Task: estimate the TASK result for B5N2P2As (I-4m2) (-3% uniaxial strain along [001], other dimensions held).
Answer: calculated E_gap 0.3 eV

Task: estimate the HSE06 result for MgCd₃Zn₂Se₆ (No. 156) (+1.6% biaxial strain in the (11-20) plane).
Answer: calculated E_gap 1.7 eV

Task: estimate the HSE06 result for YTi₂Rh₃ (No. 123).
Answer: calculated E_gap 0.0 eV

Q: What does HISS give for WMo₂ (No. 129)?
A: The calculated E_gap is 0.0 eV.

Q: What does PBEsol give for CdY4Se7 (Cm)?
A: The calculated E_gap is 0.7 eV.

Task: estimate the DD-PBE0 result for CdHg₂S₂Se (No. 5).
Answer: calculated E_gap 1.8 eV

Q: What does PBEsol give for MgZnO2 (P4/nmm) (-2% biaxial strain in the (001) plane)?
A: The calculated E_gap is 1.9 eV.
As measured, Mg0.5Zn0.5O (alloy) has a band gap of 4.5 eV (film).

Q: What does LDA give for Ir₂SbAsSe₂ (No. 4)?
A: The calculated E_gap is 0.9 eV.

Task: estimate the HSE06 result for VFeSb (P63/mmc) (-3% uniaxial strain along [1-100]).
Answer: calculated E_gap 0.0 eV

Q: What does HSE06 give for Sr₂LaAgF₈ (No. 139)?
A: The calculated E_gap is 5.5 eV.

Q: What does HSE12s give for MnFe₂Ni (No. 139) (+1% biaxial strain in the (001) plane)?
A: The calculated E_gap is 0.0 eV.

Task: estimate the HSE06 result for ZnTe (F-43m) (-2.4% uniaxial strain along [110]).
Answer: calculated E_gap 2.2 eV
In the lab, unstrained ZnTe (F-43m) shows a band gap of 2.26 eV (bulk).

Task: estimate the PBEsol result for ordered Hf₀.₅Zr₀.₅B₂ (No. 71) (on the lattice of HfTaB4).
Answer: calculated E_gap 0.0 eV

Q: What does HISS give for Cu₂HgSnSe₃Te (No. 8) (remark: doubtful)?
A: The calculated E_gap is 0.8 eV.

Task: estimate the HSE06 result for V₆RhGa (No. 200).
Answer: calculated E_gap 0.0 eV

Q: What does HSE06 give for MnTa2O6 (C2/m)?
A: The calculated E_gap is 3.8 eV.

Q: What does AM05 give for Nb₂V₂CN₃ (No. 10)?
A: The calculated E_gap is 0.0 eV.

Q: What does HSEsol give for GeTiO₄ (No. 65) (on the lattice of GeSiO4)?
A: The calculated E_gap is 3.1 eV.

Task: estimate the DD-RSH-CAM result for 2H-CuAlO₂ (No. 194) (at 4 GPa).
Answer: calculated E_gap 4.3 eV

Q: What does HISS give for AgNb₃O₈ (No. 15)?
A: The calculated E_gap is 3.9 eV.

Task: estimate the TPSS result for Pd₅In (No. 10).
Answer: calculated E_gap 0.0 eV

Q: What does HSE06 give for ScSb₂Se₃SBr (No. 8)?
A: The calculated E_gap is 1.8 eV.

Q: What does rev-vdW-DF2 give for MoSn₃S₆Se₂ (No. 12)?
A: The calculated E_gap is 0.0 eV.

Task: estimate the HSE06 result for LiTl2AlCl6 (Fm-3m).
Answer: calculated E_gap 5.3 eV